First-principles data

* tetragonal B8Ta9 (I-4m2, no. 119): r²SCAN net magnetic moment 0.0 μB per atom
* tetragonal Pt3S2Se (P42/mmc, no. 131): r²SCAN volume 20 Å³ per atom
* MnAlSi (Fdd2): r2SCAN+rVV10 density 4.96 g/cm³, energy above competing phases 64 meV/atom, cohesive energy 4.29 eV/atom
* RhTe2 (Pnnm): r2SCAN, from the optical spectrum plasma energy of the free electrons 4.19 eV
* rhombohedral Be2Li2S3 (R-3m, no. 166): HSE06+D3 net magnetic moment 0.0 μB per atom
* trigonal ordered MgTe0.8Se0.2 (P3m1, no. 156): r2SCAN+rVV10 formation energy -1.1 eV per atom
* LiZr2ON2 (I4/mmm): r²SCAN density 5.78 g/cm³, energy above competing phases 9 meV/atom, cohesive energy 6.43 eV/atom, states at Fermi level 0.19 per eV per atom
* AlB2-type VB2 (P6/mmm), spin-orbit: if heavy: r²SCAN phonon-limited resistivity at 300 K along the best direction 6.42 μΩ cm, ratio of the highest to the lowest resistivity by direction 1.43, phonon-limited resistivity at 77 K by Ziman's formula in r2SCAN, with any correction for spin-orbit coupling 0.31 μΩ cm, rise of the phonon-limited resistivity with temperature at 300 K in r2SCAN, with any correction for spin-orbit coupling 0.494 % per K, Drude lifetime of the electrons at 300 K in r2SCAN, with any correction for spin-orbit coupling 16.0 fs, plasma energy in r2SCAN, with any correction for spin-orbit coupling 6.16 eV
* hexagonal digallium monosulfide(10-13) surface (P63/mmc, no. 194): r2SCAN+rVV10 work function 4.5 eV
* cubic AlBe2Ir(110) surface (Fm-3m, no. 225): PBEsol work function 4.9 eV
* rhombohedral GeInPSe6Ti (R3, no. 146): optB88-vdW net magnetic moment 0.0 μB per atom
* monoclinic sodium holmium tetrafluoride (C2, no. 5): r²SCAN shear modulus 38 GPa, Young's modulus 96 GPa